Computed values

Na2La2AlNb2O10 [I4/mmm] / DFT (r2SCAN) / net magnetization 0.0 Bohr magnetons per atom
monoclinic KCa2La2Fe2TiSbO12 [#4] / DFT (r2SCAN) / E_f -2.7 eV per atom
tetragonal Mn4BBi2 [#140] / r²SCAN, with faces that a learned potential relaxed and DFT didn't / energy of formation of a 5 nm nanocrystal based on surface slabs optimised with an ML potential instead of DFT 0.123 eV per atom
triclinic AlVO4 (aluminum orthovanadate) [#2] / hybrid DFT (HSE06) / calculated Eg^dir 4.76 eV
H2SiCO [I212121], (013) surface / r²SCAN+rVV10 (remark: may be polar) / surface energy 1.8 J/m^2
trigonal GaOF(0001) slab [#147] / r²SCAN+rVV10 / semilocal ionisation potential IP = E_vac − EV 9.53 eV / electron affinity at the semilocal level 5.25 eV
Mn4OsPd27 [Pm-3m] / DFT (r2SCAN) / E_f -0.2 eV per atom
RaPdSi [P213], (210) surface / DFT (r2SCAN) / surface energy 0.8 J/m^2
monoclinic palladium platinum arsenide (Pd3PtAs8) [#14] / r²SCAN+rVV10 / calculated density 8.56 g/cc / energy relative to competing phases 0 meV per atom / crystal binding energy relative to isolated atoms 4.08 eV per atom / DOS at the Fermi level 0.06 per eV per atom
Lu7AgGe4O20 [P1], (10-2) surface / DFT (r2SCAN) / surface energy 1.0 J/m^2
Zr12Ge5C8 [P-62m] / DFT (r2SCAN) / calculated density 6.56 g/cc / energy relative to competing phases 26 meV per atom / crystal binding energy relative to isolated atoms 6.85 eV per atom / DOS at the Fermi level 0.25 per eV per atom
monoclinic palladium chromium oxide (PdCr2O6) [#10] / DFT (r2SCAN) / calculated VBM–CBM gap 0.0 eV
trigonal platinum telluride (PtTe5) [#164] / r²SCAN+D4 / calculated VBM–CBM gap 0.0 eV
tetragonal yttrium scandium silicide (YScSi) [#139] / DFT-PBEsol (remark: the magnetic order is undecided) / largest atomic magnetic moment 0.10 Bohr magnetons / saturation magnetisation μ_0M_s 0.07 T / spin polarization ratio at the Fermi energy (absolute value) 9 % / FM stabilisation energy against the most favourable competing order 2 meV per magnetic atom
HfZr3O8 [P-1], element: Hf / r²SCAN, initial state alone / mean initial-state Hf 4f7/2 core-level binding energy 12.33 eV / largest initial-state Hf 4f7/2 core-level shift between any two sites 0.00 eV
Er6PtBr10 [P-1] / r²SCAN+rVV10 / E_f -1.9 eV per atom